{"compound": "InHf3O", "space_group": "Cmcm", "method": "DFT-PBEsol", "volume [Å³ per atom]": 17.3}
{"compound": "Pd2SrAsP3", "space_group": "Imm2", "system": "biaxially strained by +1.6% in the (010) plane", "method": "DFT (r2SCAN)", "volume [Å³ per atom]": 20.7}